Calculated properties

formula  space group  method  remark  ΔH<sub>f</sub> [eV per atom]
Mg<sub>5</sub>YAg<sub>6</sub>  P2/m  BEEF-vdW  -  -0.2
Mg<sub>4</sub>Te<sub>3</sub>S  Amm2  PBEsol  -  -0.9
Sr<sub>2</sub>LaTaO<sub>6</sub>  C2/m  WC  -  -3.3
SbH4I  P4/nmm  r2SCAN+D3(BJ)  -  0.1
Hf2NbCN2  I4mm  optB86b-vdW  doubtful: it includes the strain energy of another functional's geometry  -1.4
Ti<sub>6</sub>N  P-31m  PBEsol  -  -0.6
Sc<sub>2</sub>C (discandium carbide)  R-3m  HSE06  doubtful: it includes the strain energy of another functional's geometry  -0.6
ZrTi3Cu2Au6  I4mm  PBEsol  -  -0.4